DFT results

rhombohedral Ni$_{3}$SnPbS$_{2}$ in R$\bar{3}$m | AM05 | energy of mixing from Ni3Pb2S2 and Ni3Sn2S2 in the R-3m structure 6.540 meV/atom